r2SCAN+rVV10 predicts that a substrate-free Hf0.5Zr0.5O2 film 6 cation layers thick, cut parallel to the (101) plane of the tetragonal P42/nmc crystal (indexed on a 3.6 × 3.6 × 5.2 Å cell, Hf and Zr in alternate planes, with 2 H2O taken up on each face, doped with 2 Y for Hf and 1 O vacancy per 45 Å² cell, dopants in the outermost cation layer at the face with the higher vacuum level before doping) (remark: not checked against measurements) has an energy of solution of cubic bixbyite Y2O3 with formation of monoclinic HfO2 of -0.716 eV per Y.